DFT results

Crystal; Space group; System; Method; Remark; Result
(102)-oriented chalcostibite CuSbS2 surface; -; S termination above 2 Cu; r2SCAN+rVV10; -; "lowest empty surface level below the bottom of the conduction band 0.27 eV; mean in-plane tensile surface stress -0.3 N/m"
PbSe; Pm-3m; (110) surface, ending in PbSe over PbSe; r2SCAN+rVV10; -; "perpendicular relaxation of the outermost lead atoms away from the slab's central plane 0.01 Å; perpendicular relaxation of the outermost selenium atoms away from the slab's central plane 0.04 Å"
Zr5CoSb3 (zirconium cobalt antimonide); #193; (0001) face, a half layer of Zr2Co termination above Zr3Sb3; DFT (r2SCAN); -; mean in-plane tensile surface stress 1.9 N/m
ZrTi3Sb4 (zirconium titanium antimonide); #146; (11-20) face, a half layer of Sb termination above Sb and ZrSb; DFT (r2SCAN); -; vacuum work function 4.50 eV
τ7-Fe2Al3Si3; -; Ga in dilute solid solution; DFT (r2SCAN); "it replaces Si; with a chemical potential of 0.0 eV for the replaced atom"; enthalpy of solution from the pure element 0.26 eV
zinc blende GaP; -; tellurium–tellurium complex (Te(P)–Te(P)); hybrid DFT (HSE06); the host may rearrange around Te_P–Te_P(0); "(2+/0) level relative to the valence band maximum 1.93 eV; (2+/0) level's depth below the conduction band minimum 0.30 eV"
BaGeTeO6; P-6c2; Sb on Ge's site, in the growth that favours it most; r2SCAN with HSE06 band edges; further charges may be stable; "ΔE_f(q = +1) with the Fermi energy at the VBM -2.73 eV; ΔE_f(q = -1) with the Fermi energy at the VBM 6.15 eV"
PrInO3 (praseodymium indium oxide); #62; magnesium dopant on an indium site (Mg(In)); r2SCAN with HSE06 band edges; -; "number of unpaired spins in charge state +1 0.00; number of unpaired spins in charge state 0 1; number of unpaired spins in charge state -1 0.00"
Mo2Se3S; #156; -; r2SCAN+rVV10; -; "minimum Mo–S interatomic distance 2.42 Å; minimum Mo–Se interatomic distance 2.52 Å"
WC-type TaN; -; oxygen diffusing interstitially; DFT (r2SCAN); In r2SCAN a form with the displaced host atom further from the guest, or the host further rearranged, lies up to 2.0 eV below the lowest compact form; "energy barrier for migration along [0 0 1] 4.17 eV; upper-bound estimate of the three-dimensional migration energy barrier 5.05 eV"
Sr11Ga4Sn3; Fm-3m; dilute Ta solute; DFT (r2SCAN); "it replaces Sr; with a chemical potential of 0.0 eV for the replaced atom"; enthalpy of solution from the pure element 2.55 eV
Mg2SnGeN4; #31; lithium dopant on a magnesium site (Li(Mg)); hybrid DFT (HSE06); further charges may be stable; "acceptor ionization energy (0/−) 0.89 eV; (0/−) level's depth below the conduction band minimum 1.84 eV"